Computed values

Compound & Case & Functional & Remark & Out-of-plane polar cation-anion offset in cation plane 13 [Å] & Out-of-plane polar cation-anion offset in cation plane 14 [Å] & Out-of-plane polar cation-anion offset in cation plane 15 [Å] & Out-of-plane polar cation-anion offset in cation plane 16 [Å] \\
\hline
a shorted capacitor of tetragonal (P4mm) PbTiO3 (001) between Cr(001) electrodes & 16 cation planes thick, ending in TiO2 below and PbO above, bcc Cr strained to fit the film, abrupt single-domain model, polarized away from the top interface, planes counted from the interface that the polarization points away from & r2SCAN+rVV10 & not checked against measurements & 0.39 & 0.27 & 0.35 & 0.18 \\